Calculated properties

Compound; Space group; Method; Cell volume per atom [Å3/atom]
CoCu5; P2/m; MACE-MPA-0 (machine-learned potential); 12